DFT results

compound & space group & system & method & result & observed \\
\hline
YGaAlN3 & Cm & +3% uniaxial strain along [100] & PBE & longest distance from Ga to its first shell of neighbours 2.005 Å; mean transverse strain -1.012 % & - \\
Ga3AlAs4 & P3m1 & +3.6% uniaxial strain along [0001], other dimensions held & PBE0 & calculated band gap 1.69 eV & Ga0.75Al0.25As (alloy, F-43m): band gap 1.81 eV (film, 300 K, direct, reflectivity) \\
Li2ZrMoO6 & R3, No. 146 & - & CHGNet 0.3.0 (machine-learned potential) & lowest optical phonon at the zone centre (negative if imaginary) 126.5 cm⁻¹ & - \\
BaPbZr2O6 & Pmm2, No. 25 & - & PBEsol & calculated smallest direct gap 3.574 eV & - \\